Simulation summary

Within PBEsol, Zr₃In₂Ga in P4/mmm is found to have a bulk elastic modulus of 108 GPa.